DFT results

VMnBaF7 (C2/c) | r2SCAN+U | net magnetic moment μ 0.70 μB/atom
AgPt2Rh (P4/mmm) | r2SCAN meta-GGA | net magnetic moment μ 0.44 μB/atom
ScLi2Rb3F9 (P-3m1) | r2SCAN meta-GGA | net magnetic moment μ 0.07 μB/atom
Sr2AgNpO6 (C2/m) | r2SCAN meta-GGA | net magnetic moment μ 0.00 μB/atom